DD-RSH-CAM predicts that a Pt dopant on an Y site (Pt_Y) in YAl3N4 [Cm, monoclinic] (alloy with ordered site occupancies) has a nearest-neighbor Pt-N distance (charge state 0) of 1.99 angstrom, an off-center displacement of Pt (charge state 0) of 0.41 angstrom, a nearest-neighbor Pt-N distance (charge state -1) of 1.97 angstrom, an off-center displacement of Pt (charge state -1) of 0.61 angstrom, a nearest-neighbor Pt-N distance (charge state -2) of 2.03 angstrom and an off-center displacement of Pt (charge state -2) of 0.62 angstrom.